Simulation summary

| Formula | Space group | Method | Static dielectric constant |
|---|---|---|---|
| SrPdF₆ | R-3, no. 148 | N12 | 5.0 |